Computed values

Formula  Method  Remark  (+/2+) defect level above the top of the valence band [eV]  (+/2+) defect level below the bottom of the conduction band [eV]  Vacuum-aligned ε(+2/+1) [eV]  (0/+) defect level above the top of the valence band [eV]  (0/+) defect level below the bottom of the conduction band [eV]  Vacuum-aligned ε(+1/0) [eV]
Cl on Se's site beside Cl on Se's site in the same plane in free-standing monolayer 2H-WSe2  dielectric-dependent range-separated hybrid r2SCAN  such values missed their lab check  0.61  1.96  -5.15  1.41  1.17  -4.36